gaseous XeF, name: xenon monofluoride; ωB97X-D3(BJ); net atomic charge of xenon in the Hirshfeld scheme 0.21 e; net atomic charge of fluorine in the Hirshfeld scheme -0.21 e; spin population (Hirshfeld) of the xenon atom 0.33; spin population (Hirshfeld) of the fluorine atom 0.68